First-principles data

formula  case  theory  remark  result
amorphous HfO2 with an areal OH density of 6.7 groups/nm²  reaction O-H* + Ta(NMe2)5 → O-Ta(NMe2)4* + HNMe2 (first ligand exchange), A = 1.19 nm² per surface cell  rev-vdW-DF2//r2SCAN+rVV10  r2SCAN+rVV10 missed its lab check on barriers; a barrierless path may exist; a more strongly bound state lies off this path; one patch of a glass that a learned potential made  activation barrier (from the adsorbed state) 0.27 eV
amorphous SiO2 with 4.1 OH per nm²  reaction O-H* + Hf(OtBu)4 → O-Hf(OtBu)3* + tBuOH (Hf(OtBu)4 = tetrakis(tert-butoxo)hafnium) at a full inhibitor layer of bis(dimethylamino)dimethylsilane (bound by SiMe2(NMe2)2 + H* → SiC4H12N* + C2H7N; 2.1 per nm²), 1.45 nm² cell  ωB97M-V//r2SCAN+rVV10  not checked against measurements; crowded by its periodic images; one patch of a glass that a learned potential made; the slab has a lower form  activation barrier (from the adsorbed state) 1.32 eV
aqueous cleavage of the Si-O bond of Si(OSiH3)2(CH3)-OSiH3 (a cluster model of a low-k organosilicate) by NH2OH (by its O)  associative attack at 1 molar etchant, with 3 more water molecules included explicitly  LC-ωPBE-D3(BJ)/SMD//B3LYP-D4  this method missed its lab check; the change with temperature is unreliable  log10 of the Eyring rate per bond in s⁻¹ (80 °C, 1 mol/L of etchant) -3.2
the hcp Ru(0001) / 3.5 S atoms per nm² / hcp Ru(0001) junction  listed from the bottom up, close-packed rows parallel  PBEsol + Landauer transport  the same calculation in r2SCAN missed its lab check on sharp joins of pure metals; an idealized interface  specific resistance 0.385 fΩ m²; mean electron reflection probability 39.4 %; Landauer conductance per area 1.024 ×10¹⁵ S/m²
gas-phase reaction Si(OtBu)4 → Si(OH)(OtBu)3 + Me2C=CH2  -  PBE0-D3(BJ)  not checked against measurements  activation enthalpy at 298 K (one step) 224.9 kJ/mol; activation entropy at 298 K and 1 bar (one step) 25 J/(mol K)
gas-phase O-loss channel [WO2I2]⁺ → [WOI2]⁺ + O  -  ωB97M-V//ωB97X-D3(BJ)  not checked against measurements  dissociation energy at 0 K 5.01 eV
pair of neutral K and Os atoms in vacuum  lowest electronic state found, classical scattering, repulsive part of the potential, vs. center-of-mass energy  scalar-relativistic PBE0  not checked against measurements  momentum-transfer cross section (at 100 eV) 4.19 Å²; momentum-transfer cross section (at 300 eV) 2.64 Å²; momentum-transfer cross section (at 1000 eV) 1.46 Å²; momentum-transfer cross section (at 3000 eV) 0.761 Å²
gaseous NbI5 in the saturated vapor over solid Nb2I10  molecular crystal, space group P-1, 1 formula unit per primitive cell  rev-vdW-DF2  this method missed its lab check on differences between like compounds; melting and decomposition are ignored; the crystal's vibrations may need more k-points; this functional's sublimation energies depend on the pseudopotentials  mole fraction (at the temperature where the vapor pressure is 1 Torr) 1